DFT results

Na2AuGaF6 (C2/m) (-0.5% biaxial strain in the (100) plane) was studied in DFT (r2SCAN), where its cell volume per atom equals 14 Å3/atom. Ti2PdS6 (P-1) was studied in HSE06+D3, where its cell volume per atom equals 19 Å3/atom.